Calculated properties

When an ordinary bond between two C atoms close to where SiO2 meets the polar faces of 4H-SiC (interface model 4) (1.1 Å into the 4H-SiC from interface 1, the Si face, (0001), of 4H-SiC against SiO2, at a site bonded to 1 C + 3 Si) is calculated with hybrid DFT (HSE06) (remark: one site in one model; a metastable level; the defect moves or rebonds away from this site; this method missed its lab check), the transition level above valence band of 4H-SiC (+2/+1) is 1.08 eV, the transition level below conduction band of 4H-SiC (+2/+1) is 2.06 eV, the transition level above valence band of amorphous SiO2 (+2/+1) is 3.60 eV and the transition level below conduction band of amorphous SiO2 (+2/+1) is 3.88 eV.